Computed values

formula	case	method	remark	¹⁷O NMR quadrupolar coupling parameter C_Q [MHz]
low-density amorphous InGaZnO4 (5.24 g/cm³)	O atom (bonded to 2 In and 1 Zn; 3.59 Å from the defect) at an O vacancy holding one H (charge +1; as H on metal; the missing O was bonded to 1 In and 2 Zn; nearest metals In at 1.9 Å, Zn at 2.2 Å, Zn at 2.3 Å, Zn at 3.3 Å and In at 4.1 Å)	HSE06 on r2SCAN geometries	such values missed their lab check; a learned potential made the glass; includes a lasting rearrangement of the glass	2.59